Computed values

Within DFT-PBEsol, In2AlGaN3As (No. 8) is found to have a lowest zone-center optical phonon frequency (negative if imaginary) of 53.52 cm-1.
Within DFT-r2SCAN, cubic strontium fluoride (No. 225) (starting from the orthorhombic Pnma phase) is found to have a formation enthalpy of -4.26 eV atom⁻¹. Experimentally, SrF2 (Fm-3m) has a formation enthalpy of -289 kcal/mol (298 K).